formula & symmetry & system & method & remark & result \\
\hline
gaseous MoPhCl5⁻ & - & doublet, anion of: pentachloro(phenyl)molybdenum & ωB97X-D3(BJ) & - & molybdenum–carbon distance (centre to ligand) 2.165 Å; smallest molybdenum–chlorine internuclear separation (central atom to ligand) 2.287 Å; maximum Mo–Cl distance (central atom to ligand) 2.352 Å; minimum bond angle θ(C–Mo–Cl) 77 deg; widest angle at molybdenum between Mo–C and Mo–Cl bonds 161 deg; narrowest Cl–Mo–Cl angle 84 deg \\
LuRe₂ & P6₃/mmc & r2SCAN-optimized geometry & DFT-r2SCAN & - & Sharvin conductance per unit area through the (0001) plane 0.640 ×10¹⁵ S/m²; Sharvin conductance per unit area through the (101̄0) plane 0.513 ×10¹⁵ S/m²; Sharvin conductance per unit area through the (112̄0) plane 0.529 ×10¹⁵ S/m²; Sharvin conductance per unit area through the (101̄1) plane 0.583 ×10¹⁵ S/m² \\
isolated Cu adatom on a pseudomorphic Re monolayer on Ru(0001) & - & - & transition-state theory on PBEsol with r2SCAN+rVV10's prefactor & not checked against measurements; the added element's arrangement is assumed; only a scale, as the barrier is under 3 kT & hopping rate per path in the easiest direction at 400 °C 1.8e+11 s⁻¹ \\
Ca-substituted perovskite SrTiO₃ (4 Ca on Sr sites per 8 formula units) & - & (001)-oriented film, +2% biaxial epitaxial strain, one SQS supercell, Pm symmetry, apc ≤ bpc & DFT-PBEsol & the same calculation in r2SCAN+rVV10 missed its lab check; the perovskite cell's tilts and polarity may come from its cation order; for one orientation of the dopants; the cell is polar, so this may be a frozen ferroelectric's response; r2SCAN+rVV10 missed a lab check of how strain shifts anatase's soft mode; omits the quantum motion that keeps real SrTiO3 non-polar & frequency of the soft mode polarized along a 162 cm^-1; soft phonon frequency for polarization along b 70 cm^-1; soft-mode frequency along the c axis 103 cm^-1; relative weight of the soft mode in the phonon part of the permittivity (E ∥ a) 0.16; fraction of the b-axis ionic permittivity due to the soft mode 0.41; relative contribution of the soft mode to the lattice dielectric constant along c 0.21 \\
amorphous InGaZnO₄ with a low mass density of 4.75 g cm⁻³ & - & In atom (bonded to 5 O; 2.99 Å from the defect) at interstitial H (charge -1; as H on metal; nearest metals In at 1.7 Å, In at 3.0 Å, Ga at 3.2 Å, In at 3.3 Å and Zn at 3.6 Å) & DFT-r2SCAN & such values missed their lab check, which had only other elements; a learned potential made the glass; usually not the lowest form at this charge & C_Q(¹¹⁵In) -295 MHz; EFG tensor asymmetry 0.55 \\
gas-phase reaction SiFCl3 → SiCl3 + F & - & - & ωB97M-V//PBE0-D3(BJ) & - & bond-breaking enthalpy at 298 K 644.2 kJ/mol; ΔG_rxn at 298 K and 1 bar 600 kJ/mol; ΔG_rxn at 500 K and 1 bar 570 kJ/mol; ΔG_rxn at 700 K and 1 bar 540 kJ/mol \\
wurtzite InN & P6₃mc & Asᵢ center & DD-RSH-CAM & a lower state may be missing; a further charge may be stable; this method missed its lab check & highest stable charge q 3 e; lowest stable charge state 0.00 e \\
epsilon-Cu₃Sn & Pmmn & upper face (110), I parallel to the (110) plane and ⊥ [001], single grain, diffuse surfaces (p = 0), lattice parameters with a less than b & r2SCAN + a Boltzmann size-effect model & not checked against measurements; its bulk resistivity comes from a calculation that missed its lab check & thin-film resistivity at 295 K and 5 nm thickness 16.6 μΩ cm; thin-film resistivity at 295 K and 10 nm thickness 11.4 μΩ cm; thin-film resistivity at 295 K and 20 nm thickness 8.57 μΩ cm \\